* GaN, substitutional Rh impurity at the Ga site, charge -1, spin 3/2, about C3v symmetry, nucleus: Ga with 4 N at 1.95 Å, 5.19 Å from the atom with the most spin: r2SCAN on HSE06 geometries (remark: the isotropic part lacks core polarization; in a test radical the isotropic part was over 25% off the all-electron value) ⁶⁹Ga isotropic hyperfine coupling 7.22 MHz, anisotropic part (A∥ − a$_{iso}$)/2 of the ⁶⁹Ga hyperfine interaction 0.49 MHz
* beta-Ga$_2$O$_3$, Zn–Mg defect pair (Zn$_{\mathrm{Ga}}$–Mg$_{\mathrm{Ga}}$), charge -1, spin 1/2, on the Ga site with 4 O at a mean 1.84 Å and the Ga site with 6 O at a mean 2.00 Å, about C1 symmetry, nucleus: Ga with 6 O at 1.94 to 2.10 Å, 3.4 Å from the atom with the most spin: DFT-HSE06 (remark: the isotropic part lacks core polarization) ⁶⁹Ga isotropic hyperfine coupling -10.8 MHz, anisotropic part (A∥ − a$_{iso}$)/2 of the ⁶⁹Ga hyperfine interaction 0.40 MHz
* GaAs, vacancy–C defect pair (v$_{\mathrm{As}}$–C$_{\mathrm{As}}$), charge +1, spin 1/2, about Cs symmetry, nucleus: Ga with 3 As at 2.44 to 2.45 Å, with the most spin: PBEsol on HSE06 geometries (remark: this charge is never the stable one; the isotropic part lacks core polarization) ⁶⁹Ga isotropic hyperfine coupling 468 MHz, anisotropic part (A∥ − a$_{iso}$)/2 of the ⁶⁹Ga hyperfine interaction 54.4 MHz